[RPBE-D3//r2SCAN+rVV10] RuCp2 adsorbed on β-Si3N4(0001) with 6.0 F and 6.0 NH per nm², coverage 0.67 per nm², intact (remark: not checked against measurements): energy of adsorption, negative when adsorption is favorable = -0.47 eV
[HSE06-D3//r2SCAN+rVV10] 2,2,6,6-tetramethyl-3,5-heptanedione (enol) adsorbed on amorphous HfO2 with 6.7 OH per nm², coverage 0.42 per nm², intact (remark: not checked against measurements; one small patch, and a learned potential made the glass): energy of adsorption, negative when adsorption is favorable = -1.77 eV
[ωB97M-V//r2SCAN+rVV10] W(NtBu)2(NMe2)2 adsorbed on Si(100)-(2×1), with one H on each dimer atom, coverage 0.42 per nm², intact (remark: not checked against measurements): energy of adsorption, negative when adsorption is favorable = -0.85 eV
[r2SCAN+rVV10] Cl* on clean MgO(100), coverage 0.71 per nm² (remark: not checked against measurements): energy of adsorption, negative when adsorption is favorable = -1.51 eV, adsorption energy relative to ½ Cl2 = -0.20 eV